{"formula": "rhombohedral HfMn₂C₂ (hafnium manganese carbide)", "sg": "R-3m", "xc": "r²SCAN", "ΔH_f [eV atom⁻¹]": -0.32}
{"formula": "cubic intermetallic MgCu₂₃Al₈", "sg": "Fm-3m", "xc": "r²SCAN", "atomic volume [Å³/atom]": 12.3}
{"formula": "Cu2TiO3(SeO3)", "sg": "P-1", "xc": "r2SCAN+rVV10", "ΔH_f [eV atom⁻¹]": -1.56}
{"formula": "orthorhombic LiYVO₄ (lithium yttrium vanadium oxide)", "sg": "Pbcm", "xc": "r2SCAN+U", "modulus of elasticity in shear [GPa]": 67, "Young's modulus (Y) [GPa]": 171}
{"formula": "orthorhombic CrNaP₂S₆", "sg": "Fdd2", "xc": "r²SCAN", "largest atomic magnetic moment [μ_B]": 2.72, "magnetization [T]": 0.15, "lowest energy among non-FM spin configurations, referenced to FM [meV per magnetic atom]": 2}
{"formula": "alpha-Fe₂O₃", "sg": "R-3c", "xc": "r2SCAN+U", "crystal density [g cm⁻³]": 5.23, "signed distance to the hull of all other phases (positive above) [meV atom⁻¹]": -77, "experimental value": "density = 5.25 g/cm³ (288 to 293 K)"}
{"formula": "orthorhombic Mn₂Ga₆P (manganese gallium phosphide)", "sg": "Cmm2", "xc": "r²SCAN", "atomic volume [Å³/atom]": 17.5}
{"formula": "SbBr3Cl4", "sg": "C2/m", "xc": "optB86b-vdW", "net magnetic moment μ [μB/atom]": 0.00}
{"formula": "hexagonal La₂NiInO₆ (lanthanum nickel indium oxide)", "sg": "P6₃/mcm", "xc": "r2SCAN+U", "remark": "the magnetic order is undecided", "largest atomic magnetic moment [μ_B]": 1.18, "magnetization [T]": 0.00, "magnitude of the spin polarization at the Fermi level [%]": 0.00, "lowest energy among non-FM spin configurations, referenced to FM [meV per magnetic atom]": 0.0}
{"formula": "LiCa3RuO6", "sg": "R-3c", "xc": "r²SCAN", "largest atomic magnetic moment [μ_B]": 1.54, "magnetization [T]": 0.00, "lowest energy among non-FM spin configurations, referenced to FM [meV per magnetic atom]": -38}
{"formula": "orthorhombic Co₂CuGe₃ (cobalt copper germanide)", "sg": "Pmc2₁", "xc": "r²SCAN", "crystal density [g cm⁻³]": 8.17, "signed distance to the hull of all other phases (positive above) [meV atom⁻¹]": 61, "cohesion energy [eV atom⁻¹]": 4.17, "N(E_F) [per eV per atom]": 0.29}
{"formula": "trigonal Li₅Hf₃Ti₄Te₁₄ (lithium hafnium titanium telluride)", "sg": "P-3m1", "xc": "r²SCAN", "ΔH_f [eV atom⁻¹]": -0.99}
{"formula": "triclinic BaNi₂HfO₆ (barium nickel hafnium oxide)", "sg": "P1", "xc": "r2SCAN+U", "largest atomic magnetic moment [μ_B]": 1.67, "magnetization [T]": 0.00, "lowest energy among non-FM spin configurations, referenced to FM [meV per magnetic atom]": -56}
{"formula": "monoclinic Ag₂O₅SiZn₂", "sg": "P2₁/c", "xc": "r²SCAN", "crystal density [g cm⁻³]": 5.88, "signed distance to the hull of all other phases (positive above) [meV atom⁻¹]": 57, "cohesion energy [eV atom⁻¹]": 4.33}
{"formula": "tetragonal Al₄PdPt₄Rh₂Y", "sg": "I4/mmm", "xc": "r²SCAN", "net magnetic moment μ [μB/atom]": 0.00}
{"formula": "orthorhombic La₃ScS₆ (lanthanum scandium sulfide)", "sg": "Pmc2₁", "case": "spin polarisation off", "xc": "r2SCAN+rVV10", "ΔH_f [eV atom⁻¹]": -2.46}
{"formula": "monoclinic Sr₂InGaO₅ (strontium indium gallium oxide)", "sg": "P2₁/c", "xc": "r²SCAN", "atomic volume [Å³/atom]": 14.4}
{"formula": "cubic Ag₃HgGaTe₄ (silver mercury gallium telluride)", "sg": "P-43m", "xc": "r2SCAN+rVV10", "net magnetic moment μ [μB/atom]": 0.00}
{"formula": "monoclinic Ge₂O₆Ta", "sg": "C2/c", "xc": "r²SCAN", "ΔH_f [eV atom⁻¹]": -2.21}
{"formula": "orthorhombic Be₂₃N₂₂Si₅", "sg": "Pmm2", "xc": "HSE", "calculated band gap [eV]": 4.13}
{"formula": "tetragonal intermetallic W₂RhZn", "sg": "P4/nmm", "case": "spin polarisation off", "xc": "r²SCAN", "ΔH_f [eV atom⁻¹]": -0.18}
{"formula": "monoclinic Ba₂MnO₃ (barium manganese oxide)", "sg": "C2/c", "xc": "r2SCAN+U", "bulk modulus B [GPa]": 75}
{"formula": "tetragonal intermetallic MnAu₂Sn₃", "sg": "P-4m2", "xc": "r²SCAN", "net magnetic moment μ [μB/atom]": 0.75}
{"formula": "CsAgI2", "sg": "Cmcm", "xc": "derived from r2SCAN and from the RPA on the volume (on r2SCAN's orbitals)", "RPA contraction [%]": 4.0}
{"formula": "monoclinic AgAsSe₃", "sg": "P2₁", "xc": "r2SCAN+rVV10", "ΔH_f [eV atom⁻¹]": -0.07}
{"formula": "rhombohedral Fe₃GaO₆ (iron gallium oxide)", "sg": "R3", "xc": "HSE", "calculated minimum direct band gap [eV]": 3.54, "crystal density [g cm⁻³]": 5.55, "signed distance to the hull of all other phases (positive above) [meV atom⁻¹]": 27}
{"formula": "orthorhombic Hg₂CdF₆ (mercury cadmium fluoride)", "sg": "Cmce", "xc": "r²SCAN", "calculated band gap [eV]": 2.04}
{"formula": "orthorhombic La₂Ni₂Se₅ (lanthanum nickel selenide)", "sg": "Pnma", "xc": "r2SCAN+rVV10", "atomic volume [Å³/atom]": 21.9}
{"formula": "CaTa2O6", "sg": "Pmc21", "xc": "r²SCAN", "crystal density [g cm⁻³]": 7.12, "signed distance to the hull of all other phases (positive above) [meV atom⁻¹]": 28, "cohesion energy [eV atom⁻¹]": 7.16}
{"formula": "monoclinic FeF₄ (iron fluoride)", "sg": "P2₁/c", "xc": "r²SCAN", "net magnetic moment μ [μB/atom]": 0.00}
{"formula": "monoclinic IO₂Pb₂Tl", "sg": "P2₁/m", "xc": "r2SCAN+rVV10", "atomic volume [Å³/atom]": 25.8}
{"formula": "Ag2BiGeO5", "sg": "Cc", "xc": "r2SCAN+rVV10", "net magnetic moment μ [μB/atom]": 0.00}